DFT results

When InB3P4 (P-43m, #215) is calculated with rSCAN, the energy of mixing ΔE_mix (reference states: InP and BP, both in space group F-43m) is 458.2 meV per atom. When InBP2 (P-4m2, #115) is calculated with DFT-LDA (remark: doubtful: it includes the strain energy of another functional's geometry), the energy of mixing ΔE_mix (reference states: InP and BP, both in space group F-43m) is 357.7 meV per atom.